Simulation summary

At the r²SCAN level, monoclinic B5Fe3 [#11] shows a ρ of 6.01 g/cc, a decomposition energy (negative if stable) of 72 meV/atom, a cohesive energy E_c of 5.75 eV per atom and a density of states at the Fermi level of 0.43 per eV per atom.
At the r2SCAN+rVV10 level, monoclinic BeHgO2 [#4] shows a calculated energy gap of 1.6 eV.
According to r²SCAN, monoclinic Ca3MoO5 [#15] has an atomic volume of 13 Å³ per atom.
At the r2SCAN+U+rVV10 level, Fe(OH)3·H2O [R3] shows a formation enthalpy of -1.2 eV per atom.
According to r2SCAN+rVV10, the B3 AlSb (211) surface (remark: may be polar) has a γ_surf of 1.0 J/m^2.
At the HSE level, LiAuSe2 [C2/m] shows a calculated energy gap of 0.0 eV.
At the HSE06+D3 level, monoclinic O5PdTe2 [#15] shows an atomic volume of 14 Å³ per atom.
According to r2SCAN+U, orthorhombic BaCaCo4O7 [#33] has a magnetic moment of 0.2 μB/atom.
At the r²SCAN level, monoclinic O7Ta2Zr [#14] shows an atomic volume of 12 Å³ per atom.
At the r2SCAN+rVV10 level, AgTaSb2Te6 [P3] shows a formation enthalpy of -0.2 eV per atom.
At the r²SCAN level, hexagonal CN4Zr2 [#194] shows an atomic volume of 13 Å³ per atom.
According to r2SCAN+rVV10, LiAlSiO4·H2O [Pna21] has a calculated energy gap of 5.4 eV.
According to r²SCAN, Ca4AuSb3 [I-42d] has a ρ of 5.23 g/cc, a decomposition energy (negative if stable) of 48 meV/atom, a cohesive energy E_c of 3.49 eV per atom and a density of states at the Fermi level of 0.02 per eV per atom.
According to r2SCAN+U, Sr2Fe2O5 [Ima2] has a magnetic moment of 0.0 μB/atom.
According to r²SCAN, the orthorhombic Mg2N3Ta (010) surface [#70] has an ionization energy of 4.5 eV.
According to r²SCAN, the (21-30) surface of LaPd5 [P6/mmm] has a workfunction of 3.9 eV.
According to r2SCAN+U, monoclinic CoNaO6WY [#4] has an atomic volume of 12 Å³ per atom.
At the r2SCAN+U level, the rhombohedral AlCr7O12 (10-14) surface [#146] shows a γ_surf of 1.7 J/m^2.
According to r2SCAN+rVV10, HfO(NO3)2 [P21/m] has a magnetic moment of 0.0 μB/atom.
At the r²SCAN level, monoclinic CuNbO4 [#14] shows a calculated E_g^dir of 1.29 eV.
According to GGA-PBEsol, HoIr3 [Pm-3m] has a shear modulus of elasticity of 111.7 GPa and a tensile modulus of 291 GPa.
According to r²SCAN, the cubic AsCs2K (100) surface [#216] has a workfunction of 1.6 eV.
According to r²SCAN, ZrSnF8 [P42/m] has a formation enthalpy of -3.3 eV per atom.
According to r²SCAN, the monoclinic AlCa3O12TbTi3 (101) surface [#7] has a γ_surf of 1.4 J/m^2.
According to r2SCAN+U, orthorhombic MnNiO3 [#58] has a maximum magnetic moment on an individual atom of 2.69 Bohr magnetons, a magnetization of 0.00 T and an energy of the lowest non-ferromagnetic order relative to the ferromagnetic state of -51 meV per magnetic atom. Experimentally, MnNiO3 (R-3) has an ordered moment of 2.2 μB (for Mn, neutron diffraction). Experimentally, MnNiO3 (ilmenite, R-3) has a saturation magnetisation of 0.126 T (298 K).
According to r2SCAN+rVV10, Ga5As4P [P63/mmc] has a maximum magnetic moment on an individual atom of 0.23 Bohr magnetons, a magnetization of 0.00 T, a modulus of the electron spin polarization P(E_F) of 0.00 % and an energy of the lowest non-ferromagnetic order relative to the ferromagnetic state of -12 meV per magnetic atom.
At the vdW-DF3-opt2 level, LaBiOSeS [P4/nmm] shows an atomic volume of 24 Å³ per atom.
At the PBEsol+DMFT at 600 K with a fixed double counting level, trigonal FeGa3Pd [#156] (double counting: fixed, bands: pbesol, kelvin: 600) shows a spectral weight on magnetic ions normalised to the total at the poorer edge of the DMFT energy gap, assigned 0 if there is no gap or a broad band sets it of 0.00 %.
At the r2SCAN+DMFT at 600 K level, Be2V(PO4)2 [P-3c1] (double counting: following, bands: r2scan, kelvin: 600) shows a spectral weight on magnetic ions normalised to the total at the poorer edge of the DMFT energy gap, assigned 0 if there is no gap or a broad band sets it of 88 %.
According to r²SCAN, hexagonal Al6CoGa2 [#189] has a magnetic moment of 0.0 μB/atom.
At the r²SCAN level, Zr5O3 [C2/c] shows a ρ of 6.82 g/cc, a decomposition energy (negative if stable) of 59 meV/atom, a cohesive energy E_c of 6.78 eV per atom and a density of states at the Fermi level of 0.25 per eV per atom.
At the r2SCAN+rVV10 level, low-temperature GeS2 [#43] shows a ρ of 2.99 g/cc, a decomposition energy (negative if stable) of 6 meV/atom and a cohesive energy E_c of 3.80 eV per atom. As measured, it has a density of 2.94 g/cm³ (orthorhombic, 287 K). As measured, GeS2 (phase not stated) has a cohesive energy of 3.63 eV per atom (heats of formation).